DFT results

HSE06 gives Mg at the Si position paired with F in an interstitial position in 4H-carborundum (No. 186) (4H polytype, charge state +1, S = 1, at the quasi-cubic Si site, approximately Cs symmetry) (remark: such values missed their lab check; not corrected for spin contamination; D's sign means little) a zero-field splitting D (spin-spin part only) of -1661 MHz and a size of the zero-field splitting E (spin-spin part only) of 479 MHz.